At the PBEsol level, Mg guest atoms at the symmetric (11-24)[1-100] tilt boundary of hcp Ru (solute coverage 1.55 atoms/nm²) (remark: the same calculation in r2SCAN missed its lab check) shows an energy change on moving the solute from its most stable bulk Ru site to the most stable segregation site (negative if bound) of -1.09 eV.

At the RPBE level, carbon diffusion along the CSL heterointerface of Ru(0001) and N-terminated TiN(111) (16:13 surface unit cells, twist angle 13.9°, in-plane strain in TiN of 0.3% and 0.3%) (remark: the same calculation in r2SCAN missed its lab check; an idealized interface) shows a solute segregation energy from the preferred site in bulk ruthenium (negative for binding) of -0.28 eV.

At the PBEsol level, B diffusion along the coincidence interface of Ru(0001) with Si-terminated 3C-SiC(111) (4:3 surface unit cells, twist angle 30°, in-plane strain in SiC of 1.4% and 1.4%) (remark: the same calculation in r2SCAN missed its lab check; an idealized interface) shows a solute segregation energy from the preferred site in bulk ruthenium (negative for binding) of -1.56 eV.